Q: What does rev-vdW-DF2 give for Ru(acac)2(CO)2 adsorbed on Ru(10-15) precovered with 5.9 O per nm² (1.69 nm² cell, acac: acetylacetonate) (remark: the layer rearranges into a higher form than its reference, and a lower one may exist; the search may have missed a lower arrangement of the layer)?
A: The largest Ru-C bond length inside the adsorbate is 1.99 angstrom.